Computed values

According to r2SCAN, Co on the Pd site (site 2 of 3) in Pd$_3$RhHf$_4$ (Pm) (1 in 12) has a substitution energy of 0.84 eV. At the HSE06 level, W on the Nb site in Ru$_3$Nb$_2$Ca (P4/mmm) (1 in 8) shows a substitution energy of 1.57 eV. According to BEEF-vdW, Cd on the In site (site 2 of 3) in BiIn$_4$AuNi$_6$ (P$\bar{6}$m2) (1 in 12) has a substitution energy of 0.52 eV. According to HSE06, Ge on a lattice site (6-fold site) in α-B (R$\bar{3}$m) (1 in 48) has a substitution energy of 4.88 eV. At the HSE06 level, a Ti dopant on an As site in NaFr2AsBr6 (Fm-3m) (site fraction 1/4) (remark: doubtful: it includes the strain energy of another functional's geometry) shows a substitution energy of -4.38 eV. According to OFR2, S on the Se site in AlHf$_4$C$_2$Se (P$\bar{6}$m2) (1 in 4) (remark: doubtful: it includes the strain energy of another functional's geometry) has a substitution energy of -0.74 eV. According to optB88-vdW, S on the N site in WTiN (I4$_1$md) (1 in 10) (remark: doubtful: it includes the strain energy of another functional's geometry) has a substitution energy of 2.95 eV. At the PBEsol level, Zn on the In site (next to 12 Cu, 3 Hf and 1 In) in In$_3$Cu$_8$Hf (Cm) (1 in 9) shows a substitution energy of -0.06 eV. According to r2SCAN+rVV10, Ga on the Zn site (site 3 of 4) in Zn$_2$MgO$_3$ (Amm2) (1 in 8) has a substitution energy of 0.54 eV. At the HSE06 level, Ge substituting for Si (site 2 of 3) in La2Pt3NiSi4 (C222) (1 in 12) shows a substitution energy of 0.41 eV. At the SevenNet-0 (machine-learned potential) level, Zr on the Y site (6-fold site) in RuY$_7$I$_{12}$ (R$\bar{3}$) (1 in 14) shows a substitution energy of 1.82 eV. According to WC, Ba on the Na site in NaC (Immm) (1 in 16) (remark: doubtful: it includes the strain energy of another functional's geometry) has a substitution energy of 0.53 eV. According to r2SCAN, Li on the Mg site in MnMg$_2$O$_3$ (C2/m) (1 in 8) has a substitution energy of 1.31 eV. According to LAK, Bi on the Se site (next to 6 Pb) in Pb$_2$MgSe$_3$ (P$\bar{3}$m1) (1 in 12) (remark: doubtful: it includes the strain energy of another functional's geometry) has a substitution energy of 2.85 eV. According to r2SCAN-L, Pt on the Cd site in CdCu$_2$SiS$_4$ (Pmn2$_1$) (1 in 4) (remark: doubtful: it includes the strain energy of another functional's geometry) has a substitution energy of 2.22 eV. According to PBEsol, Ni on the Cu site in Cu$_3$YSe$_3$ (R$\bar{3}$) (1 in 12) (remark: doubtful) has a substitution energy of 0.44 eV.